Calculated properties

formula, space group, functional, result
Cu7AgAu4, C2/m, r²SCAN, average Cu Bader charge 0.21 e; average Ag Bader charge 0.09 e; average Au Bader charge -0.40 e
Y4RhPt3, Pmm2, r²SCAN, average Y Bader charge 1.72 e; average Rh Bader charge -1.61 e; average Pt Bader charge -1.75 e
orthorhombic copper germanate, Pmma, r²SCAN+U, average Cu Bader charge 1.27 e; average Ge Bader charge 2.47 e; average O Bader charge -1.25 e
C12H8N4S, C2/c, r²SCAN+rVV10, average C Bader charge 0.25 e; average H Bader charge 0.09 e; average N Bader charge -1.01 e; average S Bader charge 0.31 e
Ti6CoNi2, Amm2, r²SCAN, average Ti Bader charge 1.12 e; average Co Bader charge -2.56 e; average Ni Bader charge -2.08 e
CaPdBi2, P4/nmm, r²SCAN+rVV10, average Ca Bader charge 1.38 e; average Pd Bader charge -0.68 e; average Bi Bader charge -0.35 e
Sc2FeRu5Si2, P4/mbm, r²SCAN, average Sc Bader charge 1.63 e; average Fe Bader charge 0.46 e; average Ru Bader charge -1.02 e; average Si Bader charge 0.68 e
Rh4Pt3Cu, C2/m, r²SCAN, average Rh Bader charge 0.10 e; average Pt Bader charge -0.25 e; average Cu Bader charge 0.33 e
Ca2LuSe3, P-3m1, r²SCAN, average Ca Bader charge 1.45 e; average Lu Bader charge 1.75 e; average Se Bader charge -1.55 e
Pd5AgAu4, P4/mmm, r²SCAN, average Pd Bader charge 0.03 e; average Ag Bader charge 0.13 e; average Au Bader charge -0.07 e
orthorhombic mercuric oxide, -, r²SCAN+rVV10, average Hg Bader charge 0.97 e; average O Bader charge -0.97 e
Y3RhPd2InSn2, Amm2, r²SCAN, average Y Bader charge 1.69 e; average Rh Bader charge -1.22 e; average Pd Bader charge -1.49 e; average In Bader charge -0.25 e; average Sn Bader charge -0.31 e
TiTaSb, I4/mmm, r²SCAN, average Ti Bader charge 1.15 e; average Ta Bader charge 0.23 e; average Sb Bader charge -1.38 e
TaMo9, P2_1/m, r²SCAN, average Ta Bader charge 0.61 e; average Mo Bader charge -0.07 e
RhSi4As4, P1, r²SCAN, average Rh Bader charge -0.69 e; average Si Bader charge 1.04 e; average As Bader charge -0.86 e
BaAg2BiSb, P4/nmm, r²SCAN+rVV10, average Ba Bader charge 1.32 e; average Ag Bader charge -0.24 e; average Bi Bader charge -0.22 e; average Sb Bader charge -0.61 e
CrSbS3, Pnma, r²SCAN+rVV10, average Cr Bader charge 1.40 e; average Sb Bader charge 1.28 e; average S Bader charge -0.90 e
Ni14IrGe, Amm2, r²SCAN, average Ni Bader charge 0.02 e; average Ir Bader charge -0.66 e; average Ge Bader charge 0.33 e
Sc5Mg4, I4/mmm, r²SCAN, average Sc Bader charge 0.31 e; average Mg Bader charge -0.39 e
SrAgBi2, P4/nmm, r²SCAN+rVV10, average Sr Bader charge 1.36 e; average Ag Bader charge -0.29 e; average Bi Bader charge -0.53 e
CaSc2Ga6, P6/mmm, r²SCAN, average Ca Bader charge 1.28 e; average Sc Bader charge 1.45 e; average Ga Bader charge -0.70 e
TiTaCo, Fmmm, r²SCAN, average Ti Bader charge 1.18 e; average Ta Bader charge 0.30 e; average Co Bader charge -1.47 e
LaSc3Ga4, Pmma, r²SCAN, average La Bader charge 1.07 e; average Sc Bader charge 1.37 e; average Ga Bader charge -1.30 e
GdYO2Br2, P4mm, r²SCAN+rVV10, average Gd Bader charge 2.10 e; average Y Bader charge 2.19 e; average O Bader charge -1.38 e; average Br Bader charge -0.77 e